First-principles data

Q: What does r²SCAN give for NbRuCoPt [Pmmm, orthorhombic]?
A: The density of states within about 0.2 eV of the Fermi energy is 0.574 states/eV per atom and the Fermi velocity averaged over the Fermi surface is 4.347 10⁵ m/s.

Task: estimate the HSE result for Zr2CoNiSi2 [C2/m, monoclinic] (+1.5% uniaxial strain along [100], other dimensions held).
Answer: calculated energy band gap 0.00 eV

Task: estimate the r2SCAN+SOC result for 1T-Gd2CCl2 (remark: doubtful).
Answer: harmonic average of the effective mass of holes over crystal directions 1.334 mₑ

Task: estimate the N12 result for tetragonal magnesium orthotitanate.
Answer: calculated lowest direct band-gap energy E_dir 3.420 eV

Task: estimate the GGA-PBEsol result for PbZn4S5 [I4/mmm, tetragonal].
Answer: spectral reflectance at 589 nm 39.85 %, n at 589 nm 3.765, absorption index k at 589 nm 1.526, n at 193 nm 1.382 and absorption index k at 193 nm 2.147

Q: What does GGA-PBEsol give for ordered Rb0.5K0.5ScS2 [P-6m2, hexagonal]?
A: The E_form is -1.81 eV atom⁻¹.

Task: estimate the SCAN result for Cd5Mg2Te7 [R3m, rhombohedral].
Answer: calculated lowest direct band-gap energy E_dir 1.291 eV

Task: estimate the TM result for In3Ga2Sb5 [C2/m] (remark: doubtful: it includes the strain energy of another functional's geometry).
Answer: E_form 0.03 eV atom⁻¹

Q: What does r2SCAN-L give for Ni2Te [Cmcm] (remark: doubtful: it includes the strain energy of another functional's geometry)?
A: The E_form is -0.08 eV atom⁻¹.

Q: What does SCAN+rVV10 give for Li2NbF6 [P-31m, trigonal]?
A: The density of states within about 0.2 eV of the Fermi energy is 1.442 states/eV per atom.

Q: What does r²SCAN give for Li3AgAl4O8 [R-3m, rhombohedral] (remark: doubtful: the cell is unstable against strain in DFT)?
A: The second-order elastic constant C11 is 298.0 GPa, the second-order elastic constant C12 is 79.17 GPa, the second-order elastic constant C13 is 41.69 GPa, the second-order elastic constant C33 is 436.6 GPa and the second-order elastic constant C44 is -12.90 GPa.

Task: estimate the HSE result for RaAgSF [P4/nmm, tetragonal].
Answer: calculated lowest direct band-gap energy E_dir 2.280 eV and harmonic average of the effective mass of holes over crystal directions 0.799 mₑ